Computed values

[PBE] rutile stannic oxide: softest optical mode frequency at q = 0 (negative if unstable) = 110.3 cm^-1
[PBEsol] GaAlN2 in R-3m, on the lattice of ScAlN2: softest optical mode frequency at q = 0 (negative if unstable) = 139.0 cm^-1